Calculated properties

SOGGA11 run on A15 Ta3Au [Pm-3n], Sn_Au, 1 of 16 replaced finished: DOS within ~0.4 eV of E_F = 1.064 states/eV per atom
DFT-PBEsol run on Ca2 Pd3 Sb1 [P6_3/mmc], Sn_Sb, 1 of 6 replaced finished: DOS within ~0.4 eV of E_F = 0.480 states/eV per atom
DFT (LDA) run on Al8 Ca1 Mg3 [P3m1], Ga_Al (site 4 of 4), 1 of 24 replaced finished: DOS within ~0.4 eV of E_F = 0.425 states/eV per atom
DFT-r2SCAN run on Au4 In2 La1 Sc1 [R-3m], Pd_Au (14-fold site), 1 of 16 replaced finished: DOS within ~0.4 eV of E_F = 0.447 states/eV per atom
DFT-HSE06 run on alpha-W, La_W, dopant: La, 3.12% finished: DOS within ~0.4 eV of E_F = 0.348 states/eV per atom
DFT-PBEsol run on Ag5 Au2 Pd1 [Pbam], Au_Pd[0], periodic cell with 32 atoms finished: DOS within ~0.4 eV of E_F = 0.289 states/eV per atom
optB88-vdW run on Au3 In3 Pd2 [P31m] finished: DOS within ~0.4 eV of E_F = 0.252 states/eV per atom
DFT-r2SCAN run on Hf4MoPd [P4/mmm] finished: DOS within ~0.4 eV of E_F = 1.138 states/eV per atom
DFT-r2SCAN run on ordered Ta0.75Nb0.25Co3 [P-6m2], Vac_Ta[0] (site 1 of 2), periodic cell with 48 atoms finished: DOS within ~0.4 eV of E_F = 0.696 states/eV per atom, spin polarization P close to the Fermi level = -54.82 %, total magnetic moment per cell = 29.22 μB, maximum local spin moment = 1.520 μB
rev-vdW-DF2 run on As1 Pt8 Sc2 [P4/mmm] finished: DOS within ~0.4 eV of E_F = 0.421 states/eV per atom
DFT-r2SCAN run on Zr4RhGe [I422], Sn substituting for Ge, 1 in 4 finished: DOS within ~0.4 eV of E_F = 0.953 states/eV per atom
r2SCAN+D3(BJ) run on Hf2 S3 Se2 Te3 Ti2 [P1] finished: DOS within ~0.4 eV of E_F = 0.257 states/eV per atom, mixing energy relative to HfTiS3Se and HfTiTe3Se in the Cm structure = 12.66 meV per atom
r2SCAN+D3(BJ) run on Cu3 La4 O4 S4 [Fmm2], La_i[0], periodic cell with 30 atoms finished: DOS within ~0.4 eV of E_F = 0.137 states/eV per atom
SCAN run on Rh3 W1 [P6_3/mmc] finished: DOS within ~0.4 eV of E_F = 0.663 states/eV per atom
DFT-PBEsol run on Cr1 N2 Ni1 [I-42d] (remark: doubtful) finished: DOS within ~0.4 eV of E_F = 0.596 states/eV per atom, spin polarization P close to the Fermi level = 21.17 %, maximum local spin moment = 0.671 μB
DFT-r2SCAN run on Sc4AsP2S [Cmmm] finished: DOS within ~0.4 eV of E_F = 0.243 states/eV per atom, mixing energy relative to Sc4As3S and Sc4P3S in the Cmmm structure = 7.91 meV per atom
rMS-RPBEl run on Fe1 Ir6 Pt1 [P4/mmm], Vac_Fe[0], periodic cell with 32 atoms finished: DOS within ~0.4 eV of E_F = 1.158 states/eV per atom, spin polarization P close to the Fermi level = 11.78 %, maximum local spin moment = 2.911 μB
DFT-r2SCAN run on Rh4CuAl5 [P4/mmm], Ru substituting for Rh (site 2 of 2), 1 in 16 finished: DOS within ~0.4 eV of E_F = 0.220 states/eV per atom
DFT-PBEsol run on Ba3Nb2S7 [I4/mmm], Sb substituting for Nb, 1 in 4 finished: DOS within ~0.4 eV of E_F = 0.297 states/eV per atom
LDA+U run on delafossite PdCoO2 [R-3m], Ca substituting for Pd, 1 in 7 finished: DOS within ~0.4 eV of E_F = 0.193 states/eV per atom
DFT-HSE06 run on In1 Ni3 [P6_3/mmc] finished: DOS within ~0.4 eV of E_F = 0.368 states/eV per atom, spin polarization P close to the Fermi level = -35.02 %, maximum local spin moment = 0.678 μB
DFT-r2SCAN run on NbS [P3m1], Al substituting for Nb, 1 in 18 finished: DOS within ~0.4 eV of E_F = 0.595 states/eV per atom
DFT-PBEsol run on B4 In1 P5 [Imm2], Cd_In, 1 of 5 replaced (remark: doubtful: it relaxed to a cell whose proportions differ from the given one's by over 8%) finished: DOS within ~0.4 eV of E_F = 0.092 states/eV per atom
DFT-HSE06 run on Ge1 V1 Zr1 [I4/mmm] finished: DOS within ~0.4 eV of E_F = 0.419 states/eV per atom
DFT-PBEsol run on Pd1 Ta1 [P4/nmm], Pb_Ta, 1 of 16 replaced finished: DOS within ~0.4 eV of E_F = 0.523 states/eV per atom
DFT-HSE06 run on C1 Hf1 N1 Nb1 [P4mm] finished: DOS within ~0.4 eV of E_F = 0.281 states/eV per atom
DFT-HSE06 run on Pd1 Sb1 Sr1 [P6_3/mmc] finished: DOS within ~0.4 eV of E_F = 0.677 states/eV per atom
HSE12s run on Ca2PtAu [Fm-3m], neutral N interstitial, 32-atom cell finished: DOS within ~0.4 eV of E_F = 0.331 states/eV per atom
DFT-HSE06 run on Au2AgZn [P4/mmm], neutral N interstitial, 32-atom cell finished: DOS within ~0.4 eV of E_F = 0.195 states/eV per atom
optB88-vdW run on C1 Si6 V10 [P-31m], Ta_V (site 3 of 3), 1 of 20 replaced finished: DOS within ~0.4 eV of E_F = 0.701 states/eV per atom
HSE06+D3(BJ) run on VSnS3Te [P3m1], neutral S vacancy (site 1 of 3), 24-atom cell (remark: doubtful: the cell, or its vacuum, may be too small for this result) finished: DOS within ~0.4 eV of E_F = 0.107 states/eV per atom, spin polarization P close to the Fermi level = 20.32 %, total magnetic moment per cell = 4 μB, maximum local spin moment = 1.771 μB
DFT (LDA) run on O1 Zr3 [P6_322] finished: DOS within ~0.4 eV of E_F = 0.723 states/eV per atom